First-principles data

F-43m CdSe(100) on F-43m ZnTe(100), fit 2 was studied in r2SCAN+rVV10, where its work of separation W_sep equals 1.70 J/m^2, its minimum atom–atom separation across the interface equals 2.48 angstrom and its interface dipole equals 0.10 eV. Within r2SCAN+rVV10, Ni3P(100)/SrTiN2(001) is found to have a closest atomic contact across the interface of 1.81 angstrom and an interface dipole of 2.79 eV. the TiGa3/Si(110) metal-semiconductor junction was studied in r²SCAN, where its interfacial energy per unit area (γ_int) equals 1.06 J/m^2. NbRu(111)/LaAsTe(001) was studied in r2SCAN+rVV10 (remark: this method failed a lab check: work of separation), where its ideal work of separation equals 2.57 J/m^2. AlP(111)A/GaP(111)B, fit 3 was studied in r2SCAN+rVV10 with dielectric-dependent hybrid r2SCAN band edges (remark: not checked against measurements), where its valence band lineup (AlP measured from GaP) equals -0.69 eV and its conduction band lineup (AlP measured from GaP) equals -0.45 eV. In experiments on the interface of AlP with GaP (zincblende), the valence band offset is 0.55 eV (GaP's edge is the higher). the Ir3Ta/a-ZrO2 interface was studied in r²SCAN (remark: a learned potential made the glass; this method failed a lab check: effective work function on HfO₂), where its WF_eff equals 4.509 eV. Sr-terminated SrHfO3(101) covered by RuAl(110) was studied in r2SCAN+rVV10, where its separation between the metal and substrate slabs equals 2.24 angstrom. hexagonal MoTe2(0001)/CoCr2O4(111) was studied in r2SCAN+rVV10 with HSE06 band edges, where its valence band lineup (MoTe2 measured from CoCr2O4) equals 1.17 eV and its conduction band lineup (MoTe2 measured from CoCr2O4) equals -1.48 eV. the ScRh3/GaN(0001) metal-semiconductor junction was studied in r²SCAN, where its interfacial energy per unit area (γ_int) equals 1.07 J/m^2. Within r2SCAN+rVV10, P6422 TaSi2(0001) on I-42m Cu2ZnGeSe4(001) (remark: this method failed a lab check: work of separation) is found to have an ideal work of separation of 1.48 J/m^2. SrTiO3(100) with a PtGe2(110) overlayer was studied in r2SCAN+rVV10 with HSE06 band edges (remark: this method failed a lab check: a barrier's change between two metals on one substrate), where its n-type Schottky barrier height equals 0.34 eV and its p-type Schottky barrier height equals 2.99 eV. the crystalline Ta3W/a-Al2O3 interface was studied in r2SCAN with HSE06 band edges (remark: a learned potential made the glass; doubtful), where its p-type Schottky barrier height equals 4.179 eV. Within r2SCAN+rVV10, Al2Ge2O7(11-1)/YCuS2(100) is found to have an ideal work of separation of 0.87 J/m^2, a closest atomic contact across the interface of 2.27 angstrom and an interface dipole of 0.09 eV. Within r2SCAN+rVV10, AgInSe2(101)/AuBr(001) is found to have an ideal work of separation of 0.17 J/m^2, a closest atomic contact across the interface of 3.29 angstrom and an interface dipole of 0.11 eV. Within r2SCAN+rVV10 with HSE06 band edges, monolayer WSSe (Se side down) on Sn(101) (remark: this method failed a lab check: a barrier's change between two contacts, against spectra) is found to have an n-type Schottky barrier height of 1.105 eV and a p-type Schottky barrier height of 0.825 eV. Within r2SCAN+rVV10, CaF2(111) covered by Sr(001) (remark: this method failed a lab check: a work of adhesion's change between two substrates) is found to have an ideal work of separation of 0.38 J/m^2, an adhesion work (no more than twice the surface energy of the metal) of 0.38 J/m^2 and an angle of contact of 95 °.